r²SCAN gives manganese germanide (Mn3Ge2) [R-3m] a largest local moment of 3.21 μ_B, a μ_0M_s of 0.00 T, a modulus of the electron spin polarization P(EF) of 0.00 % and an energy gain of the FM state over the most stable alternative spin configuration of -96 meV per magnetic atom.
r²SCAN predicts that MgMnPd6 [I4mm] (remark: the magnetic order is undecided) has a largest local moment of 4.20 μ_B, a μ_0M_s of 0.51 T, a modulus of the electron spin polarization P(EF) of 39 % and an energy gain of the FM state over the most stable alternative spin configuration of 5 meV per magnetic atom.
r2SCAN+rVV10 predicts that chromium zirconium telluride (CrZrTe4) [P2/m] (remark: the magnetic order is undecided) has a largest local moment of 3.03 μ_B, a μ_0M_s of 0.18 T, a modulus of the electron spin polarization P(EF) of 39 % and an energy gain of the FM state over the most stable alternative spin configuration of 3 meV per magnetic atom.
r²SCAN predicts that Zr6MnZn5 intermetallic [P4/mmm] (remark: the magnetic order is undecided) has a largest local moment of 3.39 μ_B, a μ_0M_s of 0.00 T, a modulus of the electron spin polarization P(EF) of 0.00 % and an energy gain of the FM state over the most stable alternative spin configuration of -1 meV per magnetic atom.